DFT results

Al3InN3P [Pm]; r²SCAN; calculated minimum direct band gap 0.222 eV
GaMn5 [Cmmm]; PET-OMat-S (machine-learned potential); VRH shear modulus G 66.37 GPa; E_VRH 157.0 GPa; Hill-averaged Poisson ratio 0.183; longitudinal sound velocity vl (polycrystalline) 4.607 km/s; polycrystalline shear wave velocity 2.870 km/s; Debye temperature ΘD from the average sound velocity 413.2 K
1T-TaSe2 [P-3m1]; HSEsol; D(E) averaged from about 0.4 eV below to about 0.4 eV above EF 0.406 states/eV per atom
ReV [Pm-3m]; rSCAN; ΔHf -0.4 eV/atom
Rb3SeO4F [P-43m]; PBEsol; lowest zone-centre optic mode frequency (negative when imaginary) 39.50 1/cm; ε∞ (isotropic average) 2.372; directionally averaged long-wavelength refractive index 1.540; birefringence (ne − no) 0.000
D019 Ir3Mo; PBEsol; basal-plane resistivity due to electron-phonon scattering at 300 K 13.73 μΩ·cm; c-axis ρe-ph at 300 K 13.44 μΩ·cm; EPC constant λ 0.368; conduction-electron mean free path at 300 K 7.765 nm
ZnCsAs [C2/m], P = 1 GPa; PBEsol (remark: without LO-TO splitting); highest Γ-point phonon frequency 272 1/cm
Ta2AgLiSe6 [R3]; MACE-MPA-0 (machine-learned potential); C11 57.00 GPa; C12 45.24 GPa; C13 33.85 GPa; C33 72.72 GPa; C44 0.23 GPa
Ga4SnSb2Te [I-42m]; TASK; hole effective mass (harmonic mean over directions) 0.093 m_e
CuIrW2 [Cmmm]; rSCAN (remark: doubtful); Fermi-surface average of vF 4.709 10⁵ m/s
Ga2Te5 [I4/m], +2.25% uniaxial strain along [100]; PBEsol; cell volume per atom 30 Å3/atom
Ta2ZrC2 [Immm]; r²SCAN; D(E) averaged from about 0.2 eV below to about 0.2 eV above EF 0.304 states/eV per atom; free-carrier plasma energy averaged over all directions 4.470 eV; ρ × λ (directional average) 15.50 10⁻¹⁶ Ω m²
CuO [P42/mmc], +2.4% uniaxial strain along [001], other dimensions held; r²SCAN; basal-plane resistivity due to electron-phonon scattering at 300 K 47.71 μΩ·cm; c-axis ρe-ph at 300 K 22.23 μΩ·cm; EPC constant λ 0.423; conduction-electron mean free path at 300 K 3.715 nm
PtVGe [P21/m]; r²SCAN; ΔHf -0.4 eV/atom
CrFe2I6 [C2/m]; PBEsol+SOC; magnetic moment 1.2 Bohr magnetons per atom
Zr2N [R-3m]; LDA; ΔHf -1.5 eV/atom
N [P-1], P = 2 GPa; PET-MAD-S 1.6+D3(BJ) (machine-learned potential) (remark: doubtful: it relaxed to a cell whose proportions differ from the given one's by over 8%); lowest zone-centre optic mode frequency (negative when imaginary) 92.36 1/cm
Cd2Ag3 [Immm], -3% uniaxial strain along [001]; PBEsol (remark: without LO-TO splitting); highest Γ-point phonon frequency 149 1/cm
wurtzite ZnTe [P63mc]; LDA; ΔHf -0.4 eV/atom [experiment: ZnTe (F-43m): formation enthalpy -28.1 kcal/mol (298 K)]
Cs5HBr2F2 [C2/m]; r²SCAN; mean nearest-neighbour (NN) distance of fluorine for a coordination number of 6 3.126 Å; mean nearest-neighbour (NN) distance of bromine for a coordination number of 6 3.543 Å
ordered WTiS3.5Se0.5 [P3m1], ε_biax = +1.5% in the (0001) plane; HSEsol; calculated bandgap 0.0 eV
CuNiPtHf [Pmmm]; LDA; D(E) averaged from about 0.2 eV below to about 0.2 eV above EF 0.745 states/eV per atom; Fermi-surface average of vF 3.068 10⁵ m/s
Ir3Mn [P4/mmm], ε_biax = +0.75% in the (110) plane; PET-OMat-S (machine-learned potential) (remark: not the ground state); frequency of the highest optical mode at Γ in the computed cell 240.3 1/cm; E_strain 2.668 meV per atom; average in-plane stress (σxx + σyy)/2 (tensile > 0) 4.087 GPa
Mo3As2P [P-62c]; PBEsol; cell volume per atom 15 Å3/atom
ordered CuAl0.5Ga0.5S0.5Te1.5 [P1]; LDA (remark: doubtful); ε∞ (isotropic average) 11.48; directionally averaged long-wavelength refractive index 3.389
Cu2SiO3 [Cmc21]; PET-OMAD-S (machine-learned potential) (remark: doubtful); cell volume per atom 13 Å3/atom
ordered Mg0.25Cd0.5Zn0.25S [P-42m]; PET-OMAD-S (machine-learned potential); bulk modulus B 62 GPa
TaNbW2C2 [Pm]; SevenNet-0 (machine-learned potential); lowest zone-centre optic mode frequency (negative when imaginary) 102.9 1/cm
Ni2AgGa2 [P-3m1]; LAK (remark: doubtful: it includes the strain energy of another functional's geometry); ΔHf 0.0 eV/atom
TaBa2O4 [I4/mmm], P = 2 GPa; PBEsol; D(E) averaged from about 0.2 eV below to about 0.2 eV above EF 0.289 states/eV per atom
Mg2SiO4 [P-3m1], ε_biax = +2% in the (0001) plane; r2SCAN+D3(BJ)-ATM; lowest zone-centre optic mode frequency (negative when imaginary) 160.2 1/cm; ε∞ (isotropic average) 2.699; directionally averaged long-wavelength refractive index 1.643; birefringence (ne − no) 0.017 [experiment: unstrained Mg2SiO4 (forsterite): refractive index 1.67 (at 589 nm, single value for birefringent crystal); unstrained Mg2SiO4 (forsterite, Pnma): size of the birefringence 0.035 (at 589 nm)]
Al5P3BiSb [R3m]; HISS; cell volume per atom 24 Å3/atom